Relaxed structures from a DFT study of the P vacancy at the perfect screw dislocation in InP (F-43m)

They can include metastable forms and reference structures, such as a clean host or a free molecule. Learned potentials proposed many of the starting structures, and made any amorphous part.

The defect in the dipole's cell (In288P287, net moment 1 μB), relaxed in r2SCAN:
575
Lattice="22.1075 -20.4519 2.0873 21.4886 20.4519 -2.0897 0 0 16.707" pbc="T T T"
In 31.326 10.637 -1.028
P 14.395 9.734 -0.796
P 28.912 9.805 -0.807
In 14.391 7.177 -0.706
P 26.512 6.422 -0.629
P 21.65 9.808 -0.571
In 16.803 10.601 -0.632
In 24.061 10.674 -0.621
P 16.798 13.157 -0.588
In 26.462 14.099 -0.64
P 19.254 6.381 -0.548
In 21.662 7.251 -0.536
P 24.049 13.232 -0.536
In 19.203 14.029 -0.497
P 19.176 16.583 -0.323
In 21.575 17.465 -0.31
P 39.947 -0.472 0.047
In 42.337 0.418 0.041
P 21.475 20.011 -0.011
In 34.863 0.391 0.059
In 6.011 0.495 0.114
P 26.774 -3.781 0.399
In 14.697 -3.07 0.412
P 5.915 3.035 0.419
In 29.175 -2.867 0.455
In 37.434 3.792 0.47
P 12.346 -4.045 0.74
P 35.031 2.94 0.665
In 8.325 3.848 0.681
In 12.284 -6.563 0.82
P 8.33 6.416 0.784
P 31.633 -7.2 0.855
In 32.561 7.204 0.898
P 10.75 9.782 1.017
P 32.55 9.769 1.022
In 30.198 3.707 1.095
In 10.747 7.216 1.13
P 9.838 -7.255 1.184
In 34.028 -6.33 1.234
P 30.17 6.304 1.167
P 33.986 -3.73 1.336
In 13.172 10.6 1.253
In 27.701 10.684 1.301
P 13.231 2.894 1.377
P 15.616 6.346 1.418
P 27.697 13.249 1.41
P 11.148 -0.611 1.523
In 18.026 7.209 1.525
In 25.289 7.272 1.459
P 18.017 9.767 1.471
P 25.284 9.832 1.452
In 20.426 10.636 1.52
In 15.575 14.011 1.487
In 7.335 -2.88 1.57
P 27.772 3 1.561
In 15.628 3.786 1.578
P 22.879 6.408 1.557
P 20.412 13.193 1.589
In 22.819 14.064 1.573
P 4.938 -3.792 1.651
In 36.42 -2.997 1.682
P 20.5 2.971 1.723
In 22.901 3.853 1.695
In 27.907 0.459 1.839
P 22.781 16.617 1.761
P 25.49 -0.406 2.025
In 13.458 0.386 2.002
In 20.602 0.426 2.043
P 18.209 -0.46 2.104
P 36.253 -0.45 2.072
In 38.69 0.402 2.135
In 2.369 0.453 2.093
P 7.228 -0.358 2.18
P 20.8 -17.484 2.413
In 23.202 -16.601 2.418
P 23.122 -3.822 2.386
In 18.282 -3.01 2.381
In 25.527 -2.944 2.435
P 15.883 -3.89 2.525
P 38.661 2.943 2.521
In 4.715 3.875 2.525
P 23.182 -14.044 2.567
In 18.345 -13.239 2.611
In 25.59 -13.175 2.645
In 20.745 -9.811 2.615
P 20.738 -7.252 2.557
In 23.146 -6.379 2.564
P 15.935 -14.1 2.719
P 18.337 -10.681 2.67
P 25.591 -10.613 2.671
P 28.007 -7.175 2.72
In 15.891 -6.446 2.665
P 30.453 -3.744 2.702
In 11.033 -3.018 2.699
In 27.999 -9.737 2.812
P 9.552 3.123 2.841
In 33.851 3.806 2.83
In 13.484 -9.863 2.884
P 13.487 -7.306 2.922
In 30.428 -6.324 2.904
P 33.784 6.364 2.959
In 9.478 0.587 3.094
In 31.332 10.658 3.142
P 35.278 -7.293 3.305
In 8.625 -6.335 3.316
P 31.38 3.105 3.3
P 11.985 6.349 3.27
In 28.938 7.218 3.273
P 28.923 9.792 3.345
In 11.988 3.777 3.391
P 14.379 9.769 3.39
P 8.659 -3.76 3.52
In 32.83 -3.082 3.541
P 26.515 6.414 3.53
In 14.394 7.205 3.476
In 16.795 10.612 3.547
In 26.457 14.09 3.529
In 26.529 3.86 3.647
P 19.244 6.363 3.63
In 21.652 7.238 3.64
P 21.645 9.796 3.606
In 24.055 10.665 3.553
P 16.781 13.171 3.591
P 24.046 13.222 3.638
P 37.673 -3.884 3.732
P 16.854 2.926 3.715
In 19.191 14.037 3.685
In 3.695 -2.954 3.787
P 24.126 3 3.791
In 19.264 3.805 3.784
In 40.073 -3.01 3.867
P 19.154 16.593 3.867
In 21.557 17.471 3.879
P 21.838 -0.438 4.128
P 28.935 -0.418 4.108
In 16.898 0.388 4.129
In 24.226 0.455 4.07
In 31.118 0.769 4.099
P 14.459 -0.484 4.247
P 39.992 -0.461 4.156
P 3.522 -0.419 4.175
In 42.385 0.421 4.19
P 21.449 20.017 4.195
In 35.31 0.417 4.309
In 5.896 0.453 4.256
In 21.899 -2.983 4.448
P 24.422 -17.452 4.487
In 19.581 -16.64 4.529
P 19.5 -3.866 4.476
In 19.522 -6.42 4.642
P 26.744 -3.789 4.584
In 14.63 -3.03 4.585
P 5.94 3.016 4.599
P 19.559 -14.082 4.684
P 26.802 -14.021 4.74
In 21.966 -13.208 4.663
P 21.958 -10.649 4.706
In 24.368 -9.779 4.746
P 17.118 -7.293 4.738
P 24.359 -7.219 4.675
In 29.164 -2.959 4.712
In 37.451 3.795 4.66
In 14.719 -13.267 4.842
In 17.123 -9.849 4.772
In 26.769 -6.351 4.777
P 33.025 -0.671 4.842
In 29.21 -13.171 4.925
P 14.716 -10.716 4.931
P 29.208 -10.615 4.918
P 12.19 -3.777 4.888
P 35.044 2.917 4.864
In 8.324 3.962 4.902
P 31.635 -7.25 5.039
In 12.227 -6.372 4.987
P 8.315 6.495 4.975
In 32.565 7.232 5.089
In 31.63 -9.81 5.153
P 10.751 9.79 5.201
P 32.549 9.792 5.197
In 10.754 7.228 5.306
P 9.831 -7.225 5.361
In 34.083 -6.57 5.416
P 30.132 6.451 5.388
P 34.142 -4.047 5.523
In 30.087 3.918 5.47
In 13.17 10.599 5.476
In 27.694 10.671 5.457
P 13.216 2.831 5.59
P 15.608 6.324 5.594
In 25.29 7.261 5.63
P 18.014 9.762 5.644
P 25.281 9.819 5.622
P 27.682 13.232 5.58
In 7.357 -2.925 5.721
P 22.88 6.4 5.728
In 18.02 7.199 5.703
In 20.425 10.633 5.696
In 15.573 13.995 5.689
In 22.823 14.066 5.747
P 4.944 -3.807 5.822
P 27.704 3.028 5.767
In 15.617 3.757 5.768
P 20.413 13.193 5.762
In 36.498 -3.072 5.853
P 20.502 2.968 5.893
In 22.905 3.846 5.87
P 22.79 16.622 5.934
In 9.452 0.549 6.048
In 27.698 0.492 6.149
P 18.205 -0.473 6.196
P 25.337 -0.416 6.226
In 20.593 0.42 6.171
P 36.563 -0.535 6.272
P 7.111 -0.418 6.31
In 2.358 0.45 6.314
In 38.899 0.401 6.319
In 13.359 0.348 6.436
In 18.266 -3.018 6.536
P 20.808 -17.485 6.588
In 23.207 -16.606 6.591
P 23.101 -3.833 6.57
In 25.501 -2.952 6.627
P 23.185 -14.05 6.743
P 20.728 -7.259 6.742
In 23.135 -6.388 6.747
P 15.87 -3.902 6.655
P 38.69 2.932 6.694
In 4.712 3.872 6.678
In 18.343 -13.24 6.79
In 25.591 -13.18 6.825
P 25.581 -10.623 6.848
In 20.741 -9.816 6.796
In 15.889 -6.456 6.823
P 15.933 -14.102 6.909
P 18.332 -10.683 6.855
P 27.983 -7.215 6.894
P 30.416 -3.829 6.881
In 13.483 -9.854 7.023
In 27.994 -9.773 6.987
P 13.476 -7.298 7.018
P 9.541 2.986 6.971
In 33.739 3.777 7.026
In 30.403 -6.388 7.081
In 11.039 -3.127 7.131
P 32.978 -0.67 7.076
P 33.769 6.345 7.133
In 31.325 10.651 7.329
P 11.971 6.342 7.444
In 8.605 -6.357 7.504
In 32.842 -3.187 7.514
P 31.326 2.954 7.471
In 11.941 3.776 7.544
In 28.89 7.305 7.497
P 28.9 9.85 7.535
P 35.267 -7.297 7.581
P 11.152 -0.61 7.613
P 14.392 9.735 7.576
P 8.61 -3.798 7.731
P 26.494 6.429 7.722
In 14.391 7.176 7.655
In 16.801 10.599 7.728
In 24.067 10.667 7.729
In 26.465 14.092 7.707
P 19.26 6.376 7.806
In 21.67 7.243 7.819
P 21.654 9.801 7.781
P 16.79 13.156 7.78
P 24.052 13.226 7.814
P 16.894 2.938 7.898
In 26.501 3.876 7.875
In 19.196 14.029 7.863
P 37.652 -3.905 7.969
In 3.707 -2.943 7.959
P 24.101 3.002 7.985
In 19.294 3.822 7.964
P 19.159 16.582 8.05
In 40.049 -3.018 8.07
In 21.561 17.462 8.054
P 28.869 -0.439 8.234
P 21.744 -0.439 8.32
In 35.162 0.332 8.251
In 17.116 0.409 8.305
In 24.125 0.456 8.283
P 14.78 -0.526 8.4
P 39.969 -0.477 8.432
P 3.602 -0.404 8.362
In 42.356 0.414 8.414
P 21.456 20.006 8.378
In 6.005 0.493 8.473
In 31.203 0.542 8.485
P 19.465 -3.865 8.65
In 21.865 -2.985 8.623
P 24.416 -17.451 8.669
In 19.597 -16.631 8.707
In 21.971 -13.21 8.838
In 19.502 -6.421 8.82
P 26.723 -3.815 8.755
In 14.7 -3.068 8.765
P 5.914 3.033 8.776
In 37.409 3.754 8.812
P 19.564 -14.079 8.86
P 26.804 -14.022 8.92
P 21.957 -10.654 8.883
In 24.366 -9.787 8.926
P 17.094 -7.288 8.918
P 24.352 -7.231 8.853
In 29.127 -2.938 8.861
In 14.698 -13.256 9.022
In 17.104 -9.848 8.952
In 26.761 -6.368 8.953
P 35.005 2.837 8.986
In 8.324 3.846 9.036
In 29.207 -13.152 9.138
P 14.687 -10.692 9.107
P 29.211 -10.598 9.11
P 12.348 -4.04 9.093
P 8.33 6.413 9.14
P 31.628 -7.231 9.224
In 12.286 -6.558 9.174
In 31.639 -9.796 9.34
In 32.56 7.232 9.267
P 10.751 9.776 9.377
P 32.554 9.794 9.379
P 9.838 -7.244 9.537
In 10.748 7.211 9.487
In 34.02 -6.379 9.622
In 30.124 3.948 9.569
P 30.122 6.484 9.55
In 13.165 10.611 9.625
P 13.235 2.894 9.733
In 27.698 10.695 9.666
P 33.97 -3.794 9.752
P 15.62 6.343 9.775
In 25.292 7.275 9.829
P 18.021 9.764 9.827
P 25.285 9.833 9.808
P 27.699 13.258 9.765
In 7.336 -2.881 9.922
P 11.153 -0.609 9.877
P 27.744 3.01 9.934
In 15.633 3.784 9.934
P 22.884 6.404 9.917
In 18.032 7.206 9.88
In 20.431 10.632 9.873
P 20.415 13.189 9.942
In 15.565 14.019 9.855
In 22.823 14.059 9.925
P 4.941 -3.798 10.002
In 36.405 -3.028 10.041
P 20.507 2.968 10.088
In 22.91 3.847 10.076
P 22.783 16.612 10.114
In 27.679 0.447 10.3
P 36.206 -0.495 10.448
P 25.311 -0.422 10.397
In 13.465 0.386 10.357
In 20.607 0.424 10.428
P 18.212 -0.461 10.47
P 7.23 -0.359 10.534
In 2.353 0.447 10.463
In 38.643 0.376 10.505
P 23.08 -3.842 10.736
In 18.283 -3.011 10.74
P 20.805 -17.487 10.772
In 23.206 -16.603 10.776
In 25.475 -2.956 10.787
P 23.181 -14.048 10.923
P 20.72 -7.268 10.912
In 23.125 -6.394 10.919
P 15.884 -3.888 10.88
P 38.641 2.924 10.866
In 4.712 3.873 10.882
In 18.33 -13.259 10.964
In 25.588 -13.18 11.001
P 18.324 -10.699 11.024
P 25.586 -10.619 11.027
In 20.733 -9.826 10.97
In 15.894 -6.443 11.021
P 30.431 -3.764 11.033
P 15.919 -14.133 11.069
P 27.995 -7.187 11.073
In 11.037 -3.014 11.053
In 13.488 -9.852 11.241
In 27.994 -9.745 11.169
P 9.553 3.124 11.195
In 33.792 3.774 11.175
P 13.49 -7.297 11.277
In 30.412 -6.329 11.259
In 31.278 0.581 11.333
P 33.792 6.346 11.296
In 9.48 0.588 11.445
In 31.335 10.671 11.504
P 31.354 3.117 11.611
P 11.986 6.35 11.626
P 35.263 -7.28 11.704
In 8.628 -6.329 11.671
In 11.989 3.778 11.745
In 28.924 7.272 11.701
P 14.382 9.77 11.748
P 28.918 9.834 11.727
In 14.395 7.206 11.83
P 8.663 -3.756 11.873
In 32.763 -2.923 11.886
P 26.514 6.425 11.906
In 16.798 10.614 11.9
In 24.06 10.665 11.912
P 16.784 13.173 11.947
In 26.462 14.087 11.888
In 26.554 3.865 12.035
P 19.249 6.361 11.986
In 21.657 7.237 11.999
P 21.65 9.795 11.96
P 24.051 13.221 11.992
In 19.193 14.038 12.035
P 37.632 -3.879 12.12
In 3.697 -2.96 12.14
P 16.859 2.924 12.072
In 19.269 3.804 12.146
In 40.033 -3.01 12.234
P 24.146 3.002 12.173
P 19.151 16.593 12.216
In 21.554 17.47 12.228
P 29.03 -0.347 12.345
P 3.525 -0.425 12.531
P 21.85 -0.432 12.524
In 16.904 0.388 12.493
In 24.243 0.458 12.518
P 21.44 20.016 12.541
P 14.464 -0.481 12.605
P 39.904 -0.466 12.559
In 42.315 0.41 12.566
In 5.897 0.452 12.61
In 35.067 0.334 12.691
P 24.418 -17.456 12.847
P 19.501 -3.866 12.836
In 21.899 -2.98 12.814
In 19.562 -16.652 12.877
P 26.711 -3.789 12.916
In 14.635 -3.027 12.942
P 19.55 -14.093 13.037
In 21.957 -13.215 13.017
P 24.352 -7.223 13.026
In 19.522 -6.421 13
In 29.099 -2.866 12.965
P 32.719 -0.577 13.011
P 5.941 3.016 12.953
In 37.419 3.772 13.003
P 26.801 -14.023 13.096
P 21.952 -10.655 13.06
In 17.123 -9.852 13.127
In 24.361 -9.782 13.1
P 17.119 -7.296 13.093
In 26.761 -6.345 13.124
In 14.716 -13.275 13.193
P 12.194 -3.772 13.244
P 35.027 2.887 13.188
In 29.21 -13.169 13.28
P 14.718 -10.721 13.283
P 29.211 -10.613 13.273
In 12.231 -6.365 13.343
In 8.324 3.965 13.256
P 8.317 6.499 13.328
P 31.636 -7.24 13.386
In 32.564 7.222 13.428
In 31.632 -9.798 13.506
P 32.554 9.785 13.546
P 10.752 9.801 13.553
P 9.834 -7.213 13.719
P 30.157 6.394 13.749
In 10.755 7.237 13.66
In 34.054 -6.461 13.791
In 30.194 3.823 13.794
In 13.167 10.621 13.821
In 27.695 10.677 13.843
P 34.047 -3.928 13.901
P 13.214 2.831 13.943
P 15.61 6.321 13.944
P 27.682 13.236 13.949
In 25.292 7.268 13.999
P 18.018 9.761 13.995
P 25.281 9.826 13.986
In 20.427 10.635 14.047
In 15.574 14.015 14.038
In 7.361 -2.925 14.074
P 27.78 3.019 14.129
In 15.614 3.756 14.119
P 22.882 6.405 14.091
In 18.019 7.2 14.053
P 20.419 13.193 14.111
In 22.828 14.067 14.098
P 4.95 -3.809 14.175
In 36.422 -3.032 14.23
In 22.912 3.85 14.236
P 20.509 2.969 14.256
P 22.798 16.623 14.278
In 9.455 0.551 14.398
In 27.98 0.479 14.517
P 18.215 -0.47 14.563
P 25.531 -0.378 14.612
In 20.604 0.423 14.556
P 36.326 -0.514 14.726
P 7.115 -0.418 14.661
In 2.35 0.45 14.661
In 38.707 0.377 14.71
In 13.354 0.348 14.789
P 20.786 -17.492 14.942
In 23.19 -16.614 14.945
P 23.126 -3.816 14.928
In 18.273 -3.015 14.897
P 15.876 -3.901 15.012
In 25.529 -2.921 14.98
In 4.709 3.874 15.03
P 23.178 -14.056 15.096
In 18.336 -13.247 15.145
P 20.739 -7.252 15.097
In 23.147 -6.374 15.102
P 30.351 -3.811 15.144
P 38.657 2.928 15.05
In 25.585 -13.181 15.178
P 18.334 -10.686 15.209
P 25.579 -10.624 15.2
In 20.743 -9.812 15.151
P 27.981 -7.211 15.237
In 15.893 -6.455 15.179
P 15.929 -14.117 15.258
In 27.991 -9.768 15.338
P 9.541 2.987 15.323
In 33.777 3.789 15.345
In 13.485 -9.856 15.374
P 13.48 -7.299 15.372
In 30.396 -6.359 15.411
In 11.039 -3.127 15.486
P 33.783 6.353 15.473
P 31.464 2.72 15.72
In 32.706 -2.929 15.846
In 32.045 0.041 15.752
P 11.97 6.345 15.795
P 35.267 -7.271 15.915
In 8.605 -6.356 15.863
In 11.939 3.779 15.896
In 28.933 7.245 15.855
P 11.148 -0.611 15.967
P 8.61 -3.797 16.088
P 16.888 2.94 16.25
In 26.531 3.866 16.191
P 37.646 -3.886 16.309
In 3.713 -2.941 16.308
P 24.129 2.998 16.338
In 19.285 3.829 16.313
In 40.045 -3.016 16.416
P 29.381 -0.354 16.592
In 24.23 0.449 16.634
P 3.61 -0.402 16.703
P 21.82 -0.424 16.679
In 17.103 0.411 16.657
P 14.771 -0.529 16.753
P 24.412 -17.451 17.019
P 19.487 -3.854 17.007
In 21.891 -2.972 16.981
In 19.569 -16.643 17.059
P 19.56 -14.085 17.214
In 21.966 -13.209 17.191
P 21.964 -10.649 17.236
P 24.374 -7.213 17.205
In 19.513 -6.411 17.173
P 26.806 -14.019 17.271
In 17.11 -9.841 17.304
In 24.373 -9.774 17.278
P 17.104 -7.281 17.271
In 26.787 -6.341 17.299
In 14.708 -13.252 17.37
In 29.209 -13.143 17.49
P 14.694 -10.687 17.458
P 29.217 -10.587 17.46
In 31.642 -9.771 17.688
